First-principles data

With PBE, we obtain for SrCo3Ni2Sn (space group P63/mmc) a maximum spin magnetic moment on a single atom of 1.410 μB. Calculations on Li5CoO4 (space group Aea2) with PBE+U yield a maximum spin magnetic moment on a single atom of 2.980 μB.